Ga₂ZnCu₃Ni₈Ge₅ [Amm2] was studied in r2SCAN, where its formation energy per atom equals -0.2 eV/atom.
Within r2SCAN+U, WTi₂₅O₅₃ [C2] is found to have a density ρ of 4.13 g/cm³ and an energy relative to competing phases of 34 meV/atom.
orthorhombic bismuth triborate was studied in r2SCAN, where its self-trapped hole (STH) binding energy equals 0.55 eV and its position of the hole polaron level relative to the valence band edge equals 2.05 eV.
TaHS₂ [P6̄2c] (scheme: MBD-FI, parts: layers) was studied in HSE06+TS (on r2SCAN+rVV10's structures), where its exfoliation energy from HSE06 with the Tkatchenko–Scheffler correction equals 27.1 meV Å⁻².
Within r2SCAN+rVV10, SnSiF6 [C2/c] is found to have a density ρ of 4.42 g/cm³, an energy relative to competing phases of -47 meV/atom and a cohesive energy Ec of 4.79 eV/atom.
The (210) facet of ScAgBa₂O₄ [P4/mmm] was studied in r2SCAN, where its E_surf equals 0.9 J m-2.
Zr₅Te₄ [I4/m] was studied in r2SCAN, where its A({001})/A_total from the Wulff construction equals 2 %.
Within r2SCAN+rVV10, MoNb₂Ag₂O₈F₂ [Aem2] is found to have a density ρ of 6.00 g/cm³, an energy relative to competing phases of 49 meV/atom and a cohesive energy Ec of 5.59 eV/atom.
Within r2SCAN+rVV10, ZnCdSb₂ [P2₁2₁2₁] is found to have a K0 of 52 GPa.
Within r2SCAN, the (101) facet of Nb₂Y₂O₇ [I4₁md] is found to have an E_surf of 0.8 J m-2.
Within r2SCAN+rVV10, Mg₂LiAsI₂ [P3̄m1] is found to have a density ρ of 3.81 g/cm³, an energy relative to competing phases of 33 meV/atom and a cohesive energy Ec of 2.92 eV/atom.
LiMg2AlS4 [Pmn21] was studied in DD-r2SCANH, where its computed band gap equals 6.1 eV.